Simulation summary

| compound | space group | case | method | remark | result |
|---|---|---|---|---|---|
| monoclinic Mo₂SSeTe₂ | Pm | neutral S antisite on the Mo site (next to 1 S, 1 Se and 4 Te), supercell size: 36 atoms | DSH | - | calculated E_gap (HOMO-LUMO) 0.366 eV; total magnetization of the cell 2 μB; largest local spin magnetic moment μ_spin 0.616 μB |
| hexagonal CsScS₂ (cesium scandium sulfide) | P6₃/mmc | (11-20) face, 3.8 Å thick film | r2SCAN | - | surface energy σ 0.25 J m-2 |
| tetragonal NaAlSe₂ (sodium aluminum selenide) | I-42d | (110) face, 9.4 Å thick film | rev-vdW-DF2 | - | electron affinity 3.17 eV |
| monoclinic Sc₃AlO₆ (scandium aluminum oxide) | C2/m | Zr dopant on a Sc site (5-fold site), site fraction 1/12 | HISS | - | calculated width of the largest electronic gap close to EF 3.917 eV; calculated E_gap (HOMO-LUMO) 2.095 eV; total magnetization of the cell 1 μB; largest local spin magnetic moment μ_spin 0.416 μB |
| tetragonal SrPd₂InSi (strontium palladium indium silicide) | P4/nmm | - | HSE06 | - | electronic density of states near the Fermi level (within about 0.2 eV) 0.464 states/eV per atom |
| rhombohedral intermetallic FeCo₃ (11-20) | R-3m | 6.2 Å thick film | HISS | - | calculated bandgap 0.00 eV |
| trigonal InCdTiCl₆ (indium cadmium titanium chloride) | P312 | (11-20) face, 13.2 Å thick film | HSEsol | doubtful: it includes the strain energy of another functional's geometry | surface energy σ 0.14 J m-2 |
| orthorhombic Mg₂Zn₃SSe₄ (010) | Imm2 | 8.1 Å thick film | r2SCAN | - | electron affinity 3.47 eV |
| AuAg2In | I-4m2 | (100) surface, 8.3 Å film | HSE06 | doubtful | work function 4.21 eV |
| tetragonal intermetallic WNi₄ (101) | I4/m | 11.9 Å thick film | LDA | - | electronic density of states near the Fermi level (within about 0.2 eV) 0.903 states/eV per atom |
| NbTeSeI2 | C2/m | - | MACE-MPA-0+D3(BJ) (machine-learned potential) | - | polycrystalline shear modulus in the Voigt-Reuss-Hill approximation 14.63 GPa; E_VRH 37.77 GPa; Poisson's ratio (Voigt–Reuss–Hill average) 0.291 |
| orthorhombic intermetallic CaPtAl (100) | Pnma | 14.2 Å thick film | WC | - | work function 3.65 eV |
| Hf3Ti4CN6 | R3m | - | r2SCAN | - | cell length a 3.113 Å; lattice constant c 52.84 Å |
| CsInBr3 | R-3 | (10-10) surface, 9.4 Å film | PBEsol | - | calculated bandgap 1.28 eV |
| orthorhombic vanadium(IV) oxide | Imma | - | r2SCAN | - | total magnetization of the cell 8 μB; largest local spin magnetic moment μ_spin 0.959 μB |
| Ti3Ru2NiGa2Al | Amm2 | - | PBEsol | - | electronic density of states near the Fermi level (within about 0.4 eV) 0.653 states/eV per atom |
| YbOBr | P4/nmm | sheet, 3 layers | r2SCAN+D4 | - | energy of cleavage 0.22 J m-2 |
| tetragonal intermetallic Sr₂AuAl₇ | P4mm | Ga dopant on an Al site (site 1 of 5), site fraction 1/28 | r2SCAN | - | electronic density of states near the Fermi level (within about 0.4 eV) 0.278 states/eV per atom |
| W | Im-3m | Ce substituting for W, 1 in 32 | MACE-MPA-0 (machine-learned potential) | - | ΔE_sub 2.63 eV |
| tetragonal BaZnSe₂ (barium zinc selenide) | P4₂/m | - | r2SCAN | - | calculated bandgap 2.35 eV |
| intermetallic CaPdIn₂ | - | film with its surfaces parallel to the (001) planes, thickness ~8 Å, Al replacing the outermost In atoms | PBEsol | - | average nearest-neighbor distance 2.649 Å; geometric thickness (center to center of the outermost atoms) 6.122 Å; nearest-neighbour distance from a substitution site to the rest of the slab 2.510 Å |
| tetragonal intermetallic Sr₅Mg₄Zn (101) | P4/mmm | 15.9 Å thick film | HSE06 | doubtful: it includes the strain energy of another functional's geometry | surface energy σ 0.57 J m-2 |
| tetragonal intermetallic Fe₄IrAl₅ | P4/mmm | - | PBEsol | - | lowest zone-centre optic mode frequency (negative when imaginary) 89.16 cm⁻¹ |
| triclinic Pb₄SnZnTe₆ (lead tin zinc telluride) | P1 | neutral Pb vacancy (site 3 of 4), vs. pure elements, 36 atoms/cell | r2SCAN | doubtful: it includes the strain energy of another functional's geometry | defect formation energy 1.54 eV |